Crystal; Symmetry; System; Functional; Remark; Result
amorphous In-Ga oxide (In:Ga = 1:1); -; Ga atom (bonded to 5 O at 1.86 to 2.00 Å), defect-free, quenched sample 2; HSE06 on r²SCAN geometries; "such values missed their lab check; a learned potential made the glass"; ⁷¹Ga quadrupolar coupling constant C_Q 19.9 MHz
TiSi; Pnma, no. 62; one B atom captured by the Si monovacancy, 2 Si and 7 Ti around B, counting Si vacancy formation relative to pure Si, B chemical potential set by its α-rhombohedral phase; r²SCAN+rVV10 on rescaled r²SCAN geometries; not checked against measurements; energy of solution ΔE_sol (ZPE not included) 0.54 eV